CaIrSi [#62] was studied in r2SCAN, where its ΔE<sub>f</sub> equals -0.85 eV per atom. Within r2SCAN+rVV10, PbCdSiS<sub>4</sub> [#43] is found to have a ΔE<sub>f</sub> of -0.77 eV per atom. Within HSE06, Cr<sub>2</sub>O<sub>4</sub>F [#15] is found to have a calculated min. direct gap of 2.88 eV. Within r2SCAN, the (110) surface of TaVIr2Ge2 [I-42d] is found to have an electron work function of 4.47 eV. Within PBEsol, with HSE06's band energies, ZnSb<sub>2</sub> [#33] (carriers: electrons) (remark: not converged) is found to have an electron mobility along the highest-mobility axis (full matrix elements) of 480 cm²/(V s), a weighted electron mobility μ(m*<sub>DOS</sub>/m<sub>e</sub>)^(3/2) of 340 cm²/(V s) and a momentum relaxation time τ<sub>m</sub> of electrons of 75 fs. Within G0W0 with spin-orbit coupling, TiSn<sub>5</sub>O<sub>12</sub> [#113] is found to have a calculated energy band gap of 2.87 eV. Mg<sub>2</sub>InSbTe<sub>2</sub> [#31] was studied in G0W0 from r2SCAN (with r2SCAN's spin-orbit coupling added), where its calculated G0W0+SOC direct band gap equals 1.84 eV and its calculated G0W0+SOC direct–fundamental gap difference equals 0.00 eV. Within Meep, on r2SCAN with the gap of HSE06, Gd<sub>2</sub>Y<sub>2</sub>O<sub>4</sub>TeF<sub>2</sub> [#139] is found to have an extinction ratio of the wire grid at 193 nm of 50.2 dB and a pass-axis transmittance of the wire grid at 193 nm of 28 %. LaBiMgSiO<sub>6</sub> [#4] was studied in r2SCAN, where its ρ equals 7.37 g/cc, its energy relative to competing phases equals 85 meV/atom and its cohesive energy E<sub>c</sub> equals 5.72 eV per atom. Within r2SCAN, KCo<sub>2</sub>Sb<sub>2</sub> [#139] is found to have a volume per atom of 24.2 Å³/atom. Within a learned potential, Reuss's bound at 300 K, on a structure that the potential relaxed and DFT didn't, Cs<sub>2</sub>SrMnF<sub>6</sub> [#225] is found to have a Reuss bulk modulus at 300 K from a machine-learning interatomic potential of 54.8 GPa. Pd<sub>2</sub>B [#225] was studied in r2SCAN, where its ΔE<sub>f</sub> equals -0.15 eV per atom. SrGeSi₄ [P3̄m1] was studied in r2SCAN, where its shear elastic modulus equals 51 GPa and its modulus of elasticity equals 124 GPa. In3O [P-3m1] was studied in r2SCAN, where its ΔE<sub>f</sub> equals -0.73 eV per atom. HfMo [#221] was studied in r2SCAN, where its ρ equals 12.56 g/cc, its cohesive energy E<sub>c</sub> equals 5.97 eV per atom and its DOS(E<sub>F</sub>) equals 1.615 per eV per atom. Within r2SCAN, La<sub>3</sub>GaN<sub>4</sub> [#26] is found to have a net spin moment of 0.00 μ_B/atom.